DFT results

crystal  symmetry  case  method  remark  result
ordered Hf₀.₅Zr₀.₅STe  -  isolated sheet, uniaxially strained in-plane by +1%, normal to a shortest lattice vector  r2SCAN  doubtful  vacuum work function 5.05 eV
Sn₃O₄  P2₁/c, monoclinic  +1.5% biaxial strain parallel to (100)  rev-vdW-DF2  -  ΔE vs. the undeformed cell 2.923 meV per atom; average in-plane stress (tensile positive) 2.040 GPa
Ca₃Mn₂N₄  C2/m, monoclinic  non-spin-polarized  r2SCAN  doubtful: it includes the strain energy of another functional's geometry  ΔE vs. FM start 79.99 meV per Mn atom
LaSnO  P4/nmm, tetragonal  -  HSE06  -  formation energy per atom -2.27 eV atom⁻¹
LiLu₂NbO₆  P2₁/c, monoclinic  -  SevenNet-0 (machine-learned potential)  -  volume 12.0 A^3/atom
AgPS2  P4mm  -  HSEsol  -  volume 17.9 A^3/atom
RhAl3  P63/mmc  -  LDA  doubtful: it includes the strain energy of another functional's geometry  formation energy per atom -0.64 eV atom⁻¹
Li₈Zn  I4/mmm, tetragonal  -  PET-OMat-S (machine-learned potential)  -  formation energy per atom -0.05 eV atom⁻¹
Al₂STe₂  Imm2, orthorhombic  -  r2SCAN  -  polycrystalline shear wave velocity 2.152 km s⁻¹; elastic Debye temperature θ_D 229.0 K
Ti₃HfCN₃  P4/mmm, tetragonal  -  vdW-DF2  -  DOS within ~0.2 eV of E_F 0.447 states/eV per atom
MnCo₃Pt₂Ni₂  P4̄m2, tetragonal  -  r²SCAN+rVV10  -  net magnetization 1.44 μB per atom
Ta₄Re  I4/m, tetragonal  -  LDA (VWN)  -  DOS within ~0.2 eV of E_F 0.812 states/eV per atom
ordered Mg₀.₅Cd₀.₅O  P4/mmm, tetragonal  -  PBEsol  -  bulk elastic modulus 151 GPa
SrMnIn₃  Pm3̄m, cubic  +2% [001] uniaxial strain, lateral dimensions fixed  LDA  -  net magnetization 0.00 μB per atom
Fe₅CoNi  Cm, monoclinic  -1.5% biaxial strain parallel to (100)  optB88-vdW  -  calculated energy gap 0.00 eV
Co2BiSbO6  R-3  spins ferromagnetic  HSE06  -  largest atomic spin magnetic moment 2.692 Bohr magnetons
Cu2ZnPbSe4  I-42m  -  SevenNet-0 (machine-learned potential)  -  formation energy per atom -0.34 eV atom⁻¹
RuB  P6̄m2, hexagonal  -  SOGGA  -  DOS within ~0.2 eV of E_F 0.263 states/eV per atom; average v_F 6.827 10⁵ m/s
Sn3WN6  Cmc21  -  r2SCAN  doubtful  hole conductivity effective mass (directional harmonic mean) 0.896 m0
Mg3Zn3Se4Te2  P3m1  on the lattice of Mg3Cd3Se4Te2  HSE06  -  calculated E_g^dir 1.451 eV; hole conductivity effective mass (directional harmonic mean) 0.451 m0
RuAg₂O₂F₄  C2/m, monoclinic  -3% biaxial strain parallel to (010)  PBEsol  doubtful: it relaxed to a cell whose proportions differ from the given one's by over 8%  ΔE vs. the undeformed cell 2.289 meV per atom; average in-plane stress (tensile positive) -0.467 GPa
Zr₄PtCu  I422, tetragonal  -  WC  doubtful: it includes the strain energy of another functional's geometry  formation energy per atom -0.45 eV atom⁻¹
Sc₄CAs₂  I4/mmm, tetragonal  -  PET-OMat-S (machine-learned potential)  without LO-TO splitting  highest Γ-point phonon frequency 608 1/cm
V₃MoC₄  I4/mmm, tetragonal  -  LDA  -  DOS within ~0.4 eV of E_F 0.586 states/eV per atom
Ta2Mn3Al  P4/mmm  -3.6% biaxial strain in the (110) plane  MACE-MPA-0 (machine-learned potential)  -  volume 13.2 A^3/atom
LaW2SiGeC  P4mm  on the lattice of LaCr2SiGeC  HISS  -  DOS within ~0.2 eV of E_F 0.242 states/eV per atom
CaGe₄O₉  C2, monoclinic  +1% biaxial strain parallel to (010)  evGW0@r²SCAN  -  calculated E_g^dir 5.957 eV
C₆H₃Cl₃  C2/c, monoclinic  -  HSE06+D3  -  calculated energy gap 4.86 eV
NbRuO₄  Cmmm, orthorhombic  -  LAK  -  DOS within ~0.2 eV of E_F 0.572 states/eV per atom
TaCo₄Si₅  P4/mmm, tetragonal  using the TaCo₄Al₅ cell parameters  HSE06  -  calculated energy gap 0.00 eV
ordered BaSi₀.₂₅Ge₀.₇₅  Cm, monoclinic  uniaxial strain ∥ [010]: +1.6%  HSE06  -  volume 33.0 A^3/atom
NbCo₄Al₅  P4/mmm, tetragonal  -  PBEsol  -  formation energy per atom -0.55 eV atom⁻¹